r²SCAN-L gives TiInSeS (R3m) (on the lattice of ZrInSeS) a computed bandgap energy of 0.00 eV.